DFT results

Formula, Space group, System, Method, Remark, Result
HgPrCsSe₃, Cmcm, at 300 K, r²SCAN+rVV10, -, lattice thermal conductivity 0.86 W/(m K); isotopically pure lattice thermal conductivity 0.87 W/(m K); lattice thermal conductivity in 100 nm grains 0.70 W/(m K); lattice thermal diffusivity 0.70 mm²/s; isochoric heat capacity 1.24 MJ/(m³ K); heat capacity weighted anharmonic linewidth percent of frequency 3.5
WDyB₄, Pbam, at 300 K, DFT (r2SCAN), -, lattice thermal conductivity (a) 37 W/(m K); lattice thermal conductivity (b) 33 W/(m K); lattice thermal conductivity (c) 45 W/(m K)
CrAl₂S₄, P1̄, at 300 K, DFT (r2SCAN), -, lattice thermal conductivity (a) 3.4 W/(m K); lattice thermal conductivity (b) 3.3 W/(m K); lattice thermal conductivity (c) 2.8 W/(m K)
Sn₂TiO₆, P4₂/mnm, at 600 K, DFT (r2SCAN), -, lattice thermal conductivity 8.6 W/(m K); isotopically pure lattice thermal conductivity 8.7 W/(m K); lattice thermal conductivity in 100 nm grains 6.2 W/(m K); lattice thermal diffusivity 2.6 mm²/s; isochoric heat capacity 3.30 MJ/(m³ K); heat capacity weighted anharmonic linewidth percent of frequency 3.4
ordered SrSe₀.₂S₀.₈, C2/m, at 600 K, r²SCAN+rVV10, -, lattice thermal conductivity (a) 3.6 W/(m K); lattice thermal conductivity (b) 4.2 W/(m K); lattice thermal conductivity (c) 3.7 W/(m K)
wurtz-stannite FeCu₂SiS₄, -, at 300 K, DFT (r2SCAN), -, lattice thermal conductivity 6.0 W/(m K); isotopically pure lattice thermal conductivity 6.0 W/(m K); lattice thermal conductivity in 100 nm grains 2.6 W/(m K); lattice thermal diffusivity 3.0 mm²/s; isochoric heat capacity 2.03 MJ/(m³ K); heat capacity weighted anharmonic linewidth percent of frequency 2.2
PdMgSr₃O₆, R3̄c, at 300 K, DFT (r2SCAN), -, lattice thermal conductivity 5.3 W/(m K); isotopically pure lattice thermal conductivity 5.4 W/(m K); lattice thermal conductivity in 100 nm grains 3.9 W/(m K); lattice thermal diffusivity 2.1 mm²/s; isochoric heat capacity 2.52 MJ/(m³ K); heat capacity weighted anharmonic linewidth percent of frequency 1.9
B27 TiSi, -, at 600 K, DFT (r2SCAN), "metallic, and in good metals electrons carry most of the heat; by r2SCAN, their part is 35 W/(m K) at 300 K; the lattice part leaves out scattering by electrons, so may be too high", lattice thermal conductivity (a) 13 W/(m K); lattice thermal conductivity (b) 15 W/(m K); lattice thermal conductivity (c) 13 W/(m K)
Mg₂Ba₂As₂O, P6₃/mmc, at 600 K, r²SCAN+rVV10, -, lattice thermal conductivity (a) 2.0 W/(m K); lattice thermal conductivity (b) 2.0 W/(m K); lattice thermal conductivity (c) 1.6 W/(m K)
BaFe₂P₄O₁₄, P1̄, at 300 K, r²SCAN+U, -, lattice thermal conductivity 3.1 W/(m K); isotopically pure lattice thermal conductivity 3.1 W/(m K); lattice thermal conductivity in 100 nm grains 2.3 W/(m K); lattice thermal diffusivity 1.6 mm²/s; isochoric heat capacity 1.99 MJ/(m³ K); heat capacity weighted anharmonic linewidth percent of frequency 1.6
Zn2SnGeN4, I-4, at 600 K, DFT (r2SCAN), -, lattice thermal conductivity 20 W/(m K); isotopically pure lattice thermal conductivity 21 W/(m K); lattice thermal conductivity in 100 nm grains 9.5 W/(m K); lattice thermal diffusivity 6.5 mm²/s; isochoric heat capacity 3.06 MJ/(m³ K); heat capacity weighted anharmonic linewidth percent of frequency 1.4
Sr3Ga2As4, C2/c, at 600 K, r²SCAN+rVV10, -, lattice thermal conductivity (a) 0.97 W/(m K); lattice thermal conductivity (b) 1.1 W/(m K); lattice thermal conductivity (c) 0.85 W/(m K)